Within r2SCAN, the (010) surface of Ba$_3$Ge$_4$ (space group Immm) (7.5 Å slab) is found to have an average nearest-neighbour interatomic distance of 2.883 Å, a separation of the film's two opposite outermost atomic planes of 5.296 Å and a minimum distance between any two atoms of 2.418 Å.
The (11$\bar{2}$0) surface of CaYCu$_2$Ge$_2$ (space group P$\bar{3}$m1) (6.3 Å slab) was studied in r2SCAN, where its average nearest-neighbour interatomic distance equals 2.561 Å, its separation of the film's two opposite outermost atomic planes equals 4.404 Å and its minimum distance between any two atoms equals 2.339 Å.
Within r2SCAN, the (10-10) surface of HfNi3Zn2 (space group P-3m1) (10.8 Å film) is found to have an average nearest-neighbour interatomic distance of 2.453 Å, a separation of the film's two opposite outermost atomic planes of 9.416 Å and a minimum distance between any two atoms of 2.343 Å.
Within HSE06, the (11-20) surface of Hf2N2Se (space group P63/mmc) (5.4 Å film) is found to have an average nearest-neighbour interatomic distance of 2.176 Å, a separation of the film's two opposite outermost atomic planes of 6.302 Å and a minimum distance between any two atoms of 2.035 Å.
The (110) surface of Ti$_3$In (space group Fm$\bar{3}$m) (4.6 Å slab) was studied in PBEsol, where its average nearest-neighbour interatomic distance equals 2.716 Å.
Within PBEsol, the (110) surface of inverse Heusler Fe$_2$CoAl (8.0 Å slab) is found to have an average nearest-neighbour interatomic distance of 2.389 Å, a separation of the film's two opposite outermost atomic planes of 6.302 Å and a minimum distance between any two atoms of 2.358 Å.
The (11$\bar{2}$0) surface of RhCo$_3$Pt (space group R3m) (5.2 Å slab) was studied in r2SCAN, where its average nearest-neighbour interatomic distance equals 2.392 Å, its separation of the film's two opposite outermost atomic planes equals 4.128 Å and its minimum distance between any two atoms equals 2.271 Å.
Within r2SCAN, the (001) surface of ScHfZr$_2$ (space group Pnma) (12.8 Å slab) is found to have an average nearest-neighbour interatomic distance of 3.096 Å, a separation of the film's two opposite outermost atomic planes of 11.22 Å and a minimum distance between any two atoms of 3.028 Å.
The (110) surface of Rh$_5$Pt$_3$ (space group P4/mmm) (7.7 Å slab) was studied in r2SCAN, where its average nearest-neighbour interatomic distance equals 2.646 Å, its separation of the film's two opposite outermost atomic planes equals 5.686 Å and its minimum distance between any two atoms equals 2.604 Å.
Within PBEsol, the (100) surface of VGe$_2$ (space group I4/mmm) (6.5 Å slab) is found to have an average nearest-neighbour interatomic distance of 2.477 Å, a separation of the film's two opposite outermost atomic planes of 5.103 Å and a minimum distance between any two atoms of 2.430 Å.
The (101) surface of W4Pt5Cu (space group P4/mmm) (10.8 Å film) was studied in r2SCAN, where its average nearest-neighbour interatomic distance equals 2.646 Å, its separation of the film's two opposite outermost atomic planes equals 10.13 Å and its minimum distance between any two atoms equals 2.505 Å.
Within PBEsol, the (001) surface of GdRuO$_4$ (space group P2$_1$/c) (7.2 Å slab) (remark: not the ground state; doubtful) is found to have an average nearest-neighbour interatomic distance of 1.945 Å, a separation of the film's two opposite outermost atomic planes of 6.482 Å and a minimum distance between any two atoms of 1.814 Å.